First-principles data

AgCaMg (I4mm, tetragonal) by PET-OMat-S (machine-learned potential) => shear modulus (Hill average) 17.85 GPa, Young's modulus (Hill average) 46.56 GPa, elastic constant C11 60.06 GPa, elastic constant C12 30.70 GPa, elastic constant C13 31.90 GPa, elastic constant C33 49.06 GPa
Ag2Au3Sr (P6/mmm, hexagonal) by SevenNet-0 (machine-learned potential) => shear modulus (Hill average) 19.63 GPa, Young's modulus (Hill average) 54.14 GPa, elastic constant C11 90.88 GPa, elastic constant C12 54.64 GPa, elastic constant C13 64.63 GPa, elastic constant C33 142.2 GPa
CuAgGa2Se2Te2 (P1) by DFT-PBEsol => shear modulus (Hill average) 22.88 GPa, Young's modulus (Hill average) 60.70 GPa, Poisson's ratio (Hill average) 0.327, longitudinal speed of sound in a polycrystal 3.878 km/s, transverse speed of sound in a polycrystal 1.968 km/s
Cu2MgSrZn2 (P-3m1, trigonal) by PET-OMAD-S (machine-learned potential) => shear modulus (Hill average) 27.61 GPa, Young's modulus (Hill average) 70.73 GPa, elastic constant C11 112.7 GPa, elastic constant C12 45.70 GPa, elastic constant C13 26.99 GPa, elastic constant C33 75.11 GPa
Al6CuRu (Fm-3m, cubic) by DFT-PBEsol => shear modulus (Hill average) 28.59 GPa, Young's modulus (Hill average) 79.82 GPa, elastic constant C11 206.1 GPa, elastic constant C12 88.86 GPa, elastic constant C44 16.87 GPa, Poisson's ratio (Hill average) 0.396
luzonite AsCu3S4 by MACE-MPA-0 (machine-learned potential) => shear modulus (Hill average) 24.42 GPa, Young's modulus (Hill average) 64.74 GPa, elastic constant C11 81.53 GPa, elastic constant C12 53.62 GPa, elastic constant C13 51.78 GPa, elastic constant C33 79.54 GPa; vs experiment: AsCu3S4 (phase not stated): shear modulus = 47.5 GPa (298 K, ultrasound), Young's modulus = 132 GPa (298 K)
Ge2HfO8Sn (Cmmm, orthorhombic) by PET-OMAD-S (machine-learned potential) => shear modulus (Hill average) 106.1 GPa, Young's modulus (Hill average) 273.1 GPa, Poisson's ratio (Hill average) 0.287, longitudinal speed of sound in a polycrystal 6.988 km/s, transverse speed of sound in a polycrystal 3.820 km/s, elastic Debye temperature 572.8 K
O6Sr5Zn (C2/m, monoclinic) by MACE-MPA-0 (machine-learned potential) => shear modulus (Hill average) 44.63 GPa, Young's modulus (Hill average) 110.9 GPa, Poisson's ratio (Hill average) 0.242, longitudinal speed of sound in a polycrystal 5.111 km/s, transverse speed of sound in a polycrystal 2.980 km/s, elastic Debye temperature 386.5 K
AsIn6P3Sb2 (P3m1, trigonal) by PET-OMAD-S (machine-learned potential) => shear modulus (Hill average) 22.60 GPa, Young's modulus (Hill average) 59.27 GPa, elastic constant C11 85.13 GPa, elastic constant C12 36.45 GPa, elastic constant C13 32.88 GPa, elastic constant C33 97.19 GPa
Ba2BiK2Sb (P-4m2, tetragonal), periodic 1/1 multilayer by PET-MAD-S 1.6 (machine-learned potential) => shear modulus (Hill average) 10.97 GPa, Young's modulus (Hill average) 27.59 GPa, Poisson's ratio (Hill average) 0.258, longitudinal speed of sound in a polycrystal 2.910 km/s, transverse speed of sound in a polycrystal 1.661 km/s, elastic Debye temperature 151.6 K
BaCu2InS4 (I222, orthorhombic) by PET-OMat-S (machine-learned potential) => shear modulus (Hill average) 16.43 GPa, Young's modulus (Hill average) 44.74 GPa, Poisson's ratio (Hill average) 0.361, longitudinal speed of sound in a polycrystal 4.046 km/s, transverse speed of sound in a polycrystal 1.886 km/s, elastic Debye temperature 223.0 K
Ca3Mg3N4 (C2, monoclinic) by MACE-MPA-0+D3(BJ) (machine-learned potential) (remark: doubtful: the cell is unstable against strain in DFT) => shear modulus (Hill average) 19.63 GPa, Young's modulus (Hill average) 54.98 GPa, Poisson's ratio (Hill average) 0.400, longitudinal speed of sound in a polycrystal 6.461 km/s, transverse speed of sound in a polycrystal 2.634 km/s, elastic Debye temperature 363.0 K
YCuIn (C2/m) by MACE-MPA-0 (machine-learned potential) => shear modulus (Hill average) 28.01 GPa, Young's modulus (Hill average) 73.55 GPa, Poisson's ratio (Hill average) 0.313, longitudinal speed of sound in a polycrystal 3.892 km/s, transverse speed of sound in a polycrystal 2.031 km/s, elastic Debye temperature 242.2 K
Al3In2P4Sb (Cm, monoclinic) by DFT-PBEsol => shear modulus (Hill average) 35.84 GPa, Young's modulus (Hill average) 91.99 GPa, Poisson's ratio (Hill average) 0.283, Vickers hardness (empirical estimate) 5.411 GPa, longitudinal speed of sound in a polycrystal 5.524 km/s
Cu4LaLuNi6 (P6/mmm, hexagonal) by MACE-MPA-0 (machine-learned potential) => shear modulus (Hill average) 57.32 GPa, Young's modulus (Hill average) 148.2 GPa, elastic constant C11 188.4 GPa, elastic constant C12 87.71 GPa, elastic constant C13 70.68 GPa, elastic constant C33 238.8 GPa
GeSeSn3Te3 (Amm2, orthorhombic) by DFT-PBEsol => shear modulus (Hill average) 25.49 GPa, Young's modulus (Hill average) 63.50 GPa, Poisson's ratio (Hill average) 0.246, longitudinal speed of sound in a polycrystal 3.446 km/s, transverse speed of sound in a polycrystal 2.001 km/s, elastic Debye temperature 215.1 K